At the PBEsol ΔSCF on r2SCAN+rVV10 geometries level, an F atom (bonded to B) of intact adsorbed BF3 on aminated m-HfO2(001) with 3.8 bridging NH2/nm² and 3.8 bridging OH/nm² (coverage 0.95 per nm²) (remark: not checked against measurements; the surface is metastable, as it has a lower form) shows a core-level F 1s binding-energy shift (relative to F bonded to B in gaseous BF3) of -4.33 eV.